DFT results

1. amorphous In-Ga-Zn oxide (In:Ga:Zn = 2:1:1), In atom (bonded to 5 O; 2.90 Å from the defect) at interstitial H (charge +1; as a hydroxyl; nearest metals Ga at 2.5 Å, In at 2.6 Å, In at 2.6 Å, Zn at 2.8 Å and In at 2.9 Å): DFT-r2SCAN (remark: not checked against measurements; a learned potential made the glass; without the cell's charged background, about 0.2 eV higher per unit of positive charge; with the core hole its sign may differ) initial-state In 1s core-level binding energy shift relative to the In average in the defect-free film 0.09 eV, In 1s BE shift (initial state only, same atom, defective minus pristine) 0.21 eV
2. bare Ru(0001) surface, F atom (bonded to 3 Ru of the surface) of reacted SF4 (split into F3S (on Ru) and F (on Ru)), coverage 0.99 per nm²: PBEsol ΔSCF on r2SCAN+rVV10 geometries (remark: not checked against measurements; other products may be lower) F 1s binding energy shift relative to the average over inequivalent F atoms bonded to S in gas-phase SF$_{4}$, with the adsorbate-free surface's work function added -5.47 eV
3. pristine Cu(111), reaction Mo(NMe2)4 → C8H23MoN4* + H* (by C-H scission; Mo(NMe2)4 = tetrakis(dimethylamido)molybdenum), 0.88 nm² cell: RPBE//r2SCAN+rVV10 (remark: r2SCAN+rVV10 missed its lab check on barriers; crowded by its periodic images) energy barrier with respect to the adsorbed state 0.56 eV, E$_{TS}$ relative to the separated reactants 2.45 eV
4. cubic AsGa (F$\bar{4}$3m, no. 216), substitutional Fe on the Ga site at the Ga-core 30° Shockley partial, Burgers vector 1/6⟨112⟩, line along ⟨110⟩, glide plane (111), core structure: glide set, with its core atoms paired along the line, one defect per 16.0 Å of line: DFT-r2SCAN nearest-neighbor distance of Fe in bulk, q = -1 2.42 Å, Löwdin charge of Fe in the bulk, charge state -1 0.96 e, Hirshfeld magnetic moment of Fe in the bulk in charge state -1 3.33 μ_B
5. gas-phase electron-impact dissociative ionization CFI$_{3}$ + e⁻ → F⁺ + CI$_{3}$ + 2e⁻: ωB97M-V//ωB97X-D3(BJ) minimum energy thermochemically required for the reaction at 0 K 21.71 eV
6. rhombohedral ClHSc (R$\bar{3}$m, no. 166), r2SCAN structure: r2SCAN + Boltzmann transport with a constant mean free path (remark: this method missed its lab check; without dispersion, so weakly bound layers or chains may lie too far apart; a component's sign depends on the scattering that is assumed; so anisotropic that a polycrystal's value can lie far from the mean; numerically unsure, as it hardly conducts in one direction) low-field Hall coefficient R$_{0}$ for H ∥ a at T = 295 K -86.6 ×10⁻¹⁰ m³/C, ordinary Hall coefficient R$_{0}$ in the low-field limit (T = 295 K, H ∥ c, negative for electrons) -22.3 ×10⁻¹⁰ m³/C, ordinary Hall coefficient R$_{0}$ in the weak-field limit at 295 K, averaged over directions (negative for electron-like carriers) -65.2 ×10⁻¹⁰ m³/C
7. In-Ga-Zn oxide (amorphous, 2:1:2 metal atomic ratio), Zn atom (bonded to 3 O and 1 H; to 4 O without the defect; 1.72 Å from the defect) at an O vacancy holding two H (charge 0; as two H on metals; the missing O was bonded to 1 In, 1 Ga and 2 Zn; nearest metals Zn at 2.0 Å, Zn at 2.0 Å, Ga at 2.5 Å, In at 2.8 Å and Zn at 3.1 Å): LAK on r2SCAN geometries (remark: such values missed their lab check; a learned potential made the glass; includes a lasting rearrangement of the glass) ⁶⁷Zn NQCC (C_Q) -14.7 MHz
8. In-Ga-Zn oxide (amorphous, 3:1:2 metal atomic ratio), O atom (bonded to 4 In at 2.07 to 2.42 Å), defect-free, quenched sample 4: DFT-r2SCAN (remark: such values missed their lab check; a learned potential made the glass) ¹⁷O C_Q -3.24 MHz, η$_{Q}$ 0.38